Cu2VO5 [Pnnm] was studied in r2SCAN+U, where its stabilisation energy of spiral magnetic order with respect to the lowest-energy collinear order equals 0.0 meV per magnetic atom, its departure from collinearity between the closest mutually rotated neighbouring moments in the spiral equals 0.00 degrees and its magnitude of the spin-spiral wave vector q equals 0 ° per nm.
Fe2CoAl4 [I4/mmm] was studied in r2SCAN, where its stabilisation energy of spiral magnetic order with respect to the lowest-energy collinear order equals 0.0 meV per magnetic atom, its magnitude of the spin-spiral wave vector q equals 0 ° per nm and its departure from collinearity between the closest mutually rotated neighbouring moments in the spiral equals 0.00 degrees.